Computed values

1. (2×1)-reconstructed Si0.5Ge0.5(100) surface with each dimer atom terminated by one hydrogen atom, etch step H2O2(g) → H2O (near the surface, with no covalent bond to it) + O (on a further Si and a further Si), with the surface's Si-Si parted (the first reaction of H2O2 near the Si-Ge back bond of (*Ge)2(*GeH)SiH), near the site: one Ge that starts bonded to Si at 2.39, Si at 2.40, Si at 2.44 and Ge at 2.45 Å, 1.22 nm² cell: r²SCAN+rVV10 (remark: one random arrangement of the alloy) Δμz per cell (TS − initial surface, z pointing out of the surface) 0.03 e Å, partial atomic charge (Hirshfeld) of the reacting Ge in the transition structure 0.00 e, partial atomic charge (Hirshfeld) of the reacting Si in the transition structure 0.09 e, outward supercell dipole with surface-bound products minus that of the starting surface -0.07 e Å
2. hydroxyl-terminated wurtzite ZnO(0001) with bridging OH at a surface density of 5.6 nm⁻², I atom (bonded to Zn of the surface; accepting an H bond from O; one of 2 alike) of reacted SiH2I2 (split into SiH2 (on O) and 2 × I (on Zn)), areal coverage of 0.92 per square nanometer: PBEsol ΔSCF on r²SCAN+rVV10 geometries (remark: its lab check passed, but had no case like this; the slab has an unscreened polarization field; the slab's own field lowers the top's lines by roughly 0.2 eV against the substrate's; other products may be lower) I 3d5/2 core ionization energy (relative to the vacuum level of the surface with no adsorbate, calibrated using one experimental peak) 622.63 eV
3. bare (110) face of InP, reaction Zn(C2H5)2(g) → ZnC2H5* + C2H5* (dissociative adsorption; ZnC2H5 goes to the P atom and C2H5 to the In atom) at two top atoms that face each other across a trough (bare In and bare P), in-plane supercell area of 1.47 nm²: r²SCAN+rVV10 (remark: its k-points omit Γ, so the gap may be too wide) highest occupied level of the slab relative to the vacuum level before the reaction -5.61 eV, lowest unoccupied energy level of the starting slab with respect to vacuum -3.66 eV
4. free-standing (101) slab of tetragonal (P42/nmc) HfO2 with 6 cation layers, indexed on a 3.6 × 3.6 × 5.2 Å cell, with 2 H2O taken up on each face, doped with 1 Al for Hf and 1 interstitial H per 45 Å² cell, dopants in the second cation layer at the face with the lower vacuum level before doping: r²SCAN on r²SCAN+rVV10 geometries (remark: the same calculation in r2SCAN+rVV10 missed its lab check; the doped film is only metastable; the doped film is only metastable with the dopants in the middle) solute segregation energy E_segr from the film's mid-thickness (negative for favourable segregation) -0.408 eV per Al
5. amorphous ternary oxide containing gallium and zinc in a mole ratio of 1 to 2, O atom (of a hydroxyl; neighbours Ga at 1.91 Å (which has 4 O), Zn at 2.02 Å (4 O); H at 0.984 Å; 0.98 Å from the defect) at interstitial H (charge +1; as a hydroxyl; nearest metals Ga at 2.5 Å, Zn at 2.5 Å, Zn at 2.8 Å, Ga at 3.0 Å and Zn at 3.3 Å): LAK with a full core hole on r²SCAN geometries (remark: such values missed their lab check; a learned potential made the glass; includes a lasting rearrangement of the glass) O K-edge absorption onset shift relative to the same atom without the defect 1.97 eV, ΔE_centroid (O K-edge XAS, relative to the same atom without the defect) 1.04 eV
6. GeO2/Ge(001) interface, O atom (bonded to 1 H at 1.00 Å and 2 Ge at 1.81 to 2.06 Å; bonded to the added H; 1.9 Å into the amorphous GeO2 from the interface) at interstitial H (charge -1; 1.0 Å into the amorphous GeO2 from the interface) in a stack: PBEsol ΔSCF on HSE06 geometries (remark: atoms' shifts narrowly missed their lab check; one small model of the interface; includes a wider rearrangement of the stack; atoms move off their sites; the H stays a proton, with its electrons on the stack's own atoms) ΔEB(O 1s) referenced to the average line position inside the a-GeO2 layer without the defect -0.06 eV, O 1s initial-state shift with respect to the average binding energy in the interior of the amorphous GeO2 without the defect 0.41 eV, final-state shift ΔEFS(O 1s) vs. the mean line inside a-GeO2 without the defect -0.47 eV
7. transition state of the gas-phase ligand exchange Pt(CH3)2(cod) + BCl3 → Pt(CH3)(cod)Cl + BCl2CH3, singlet path; cod: 1,5-cyclooctadiene: ωB97X-D3(BJ) magnitude of the imaginary vibrational frequency 77 1/cm, Hirshfeld fragment charge (first reactant) 0.57 e
8. YAl3N4 (Cm), Pd_Al, ordered compound, not a random alloy, Wyckoff site 2a, 4 × N at d_avg = 1.95 Å: r²SCAN with HSE06 band edges (remark: such peaks were too low in GaN) peak emission energy Eem for hole capture at charge -1 (if radiative) 1.40 eV
9. amorphous indium gallium zinc oxide with an atomic ratio of In:Ga:Zn = 2:3:1, O atom (bonded to 2 Ga and 1 Zn; to 2 Ga without the defect; 3.18 Å from the defect) at an O vacancy (charge 0; the missing O was bonded to 2 In, 1 Ga and 1 Zn; nearest metals In at 1.9 Å, Ga at 2.2 Å, Zn at 2.4 Å, In at 2.8 Å and Ga at 3.5 Å): DFT-r2SCAN (remark: such values missed their lab check; a learned potential made the glass) nuclear quadrupole coupling constant C_Q of ¹⁷O -5.25 MHz, quadrupolar asymmetry parameter ηQ 0.57
10. product complex of the gas-phase ligand exchange MoO2(acac)2 + BCl3 → MoO2(acac)Cl + BCl2OC(CH3)(CHC(CH3)(O)), singlet; acac: acetylacetonate: PW6B95-D3(BJ)//ωB97X-D3(BJ) (remark: not checked against measurements) ΔH(298 K) relative to separated reactants -146.7 kJ/mol
11. the aqueous oxidation of the Si-Si bond of Si(OH)3-Si(SiH3)2GeH3 (a cluster model of SiGe) by peracetic acid, 3 further explicit waters, etchant at 1 mol/L, multistep oxidation: r²SCAN-D4/SMD//B3LYP-D4 (remark: this method missed its lab check) free energy of activation ΔG_act (25 °C, max. rise from reactants or any prior minimum) 57.3 kJ/mol, common logarithm of the transition-state theory (TST) rate per bond per second in 1 molar etchant at 25 °C 2.8
12. a free-standing (100) film of 6 cation layers cut from antipolar orthorhombic (Pbca) Hf0.5Zr0.5O2, indexed on a 10.0 × 5.2 × 5.1 Å cell, Hf and Zr in alternate planes, with 1 HCl taken up on each face per 27 Å² cell: r²SCAN+rVV10 (remark: not checked against measurements) specific surface energy (mean of both faces, relative to the crystal and free HCl at 0 K) 0.9 J/m^2, energy measured from the monoclinic (P21/c) bulk and a reservoir of free HCl at 0 K 268.4 meV per cation, energy of the parent bulk crystal relative to the bulk monoclinic (P21/c) phase 21.6 meV per cation
13. gas-phase Hhfac-elimination reaction Rh(hfac)(CO)2 + HCl → RhCl(CO)2 + Hhfac, Hhfac: hexafluoroacetylacetone (enol), hfac: hexafluoroacetylacetonate: ωB97M-V//ωB97X-D3(BJ) (remark: this method missed its lab check on transition metals' reaction enthalpies) molar reaction enthalpy ΔrH at T = 298 K 85.8 kJ/mol, free enthalpy of reaction ΔrG at 100 °C and 1 bar 63.3 kJ/mol, free enthalpy of reaction ΔrG at 200 °C and 1 bar 56.9 kJ/mol, free enthalpy of reaction ΔrG at 300 °C and 1 bar 50.7 kJ/mol, free enthalpy of reaction ΔrG at 400 °C and 1 bar 44.4 kJ/mol
14. Ru2Al3 (I4/mmm), S_i migration, fast-diffusion direction, parallel to the (001) plane: r²SCAN+rVV10 + harmonic transition-state theory on rescaled r²SCAN geometries and vibrations (remark: not checked against measurements; most of the impurity would be trapped at vacancies, so a measured diffusivity would be lower) log10 diffusivity (m²/s, T = 100 °C) -38.3, log10 diffusivity (m²/s, T = 400 °C) -24.1, log10 diffusivity (m²/s, T = 800 °C) -17.5, Arrhenius activation energy Ea of diffusion at 400 °C 2.36 eV, common logarithm of the diffusion frequency factor D₀ in m²/s at 400 °C -6.4
15. 4-atom Pd cluster on the bare, p(2×2)-reconstructed Si(100) surface with buckled dimers, lowest-energy isomer identified, without surface reaction: r²SCAN+rVV10 (remark: this method missed its lab check; rests on an intact structure that is metastable against reacting with the surface; this method wrongly makes the bulk metal magnetic; the flat form isn't level) formation energy per metal atom (reference: bulk metal) -0.14 eV
16. β-Si3N4(0001) functionalized with NH2 at 6.0/nm² and NH at 6.0/nm², band of the twist of NH2 bonded to Hf and Si (mixed with the wag of NH2 bonded to Hf and Si; the higher in wavenumber of 2 such; one mode per cell) at the reacting site after the step N-HfCl2(NH2)* + NH3 → N-HfCl(NH2)2* + HCl (earlier: HfCl4 binds at N-H and loses Cl as HCl, then NH3 replaces the grafted group's Cl with NH2, releasing HCl), in-plane cell area of 1.5 nm²: DFT-PBEsol (remark: not checked against measurements; the product may have lower forms) IR intensity per cell with the field normal to the surface 15 km/mol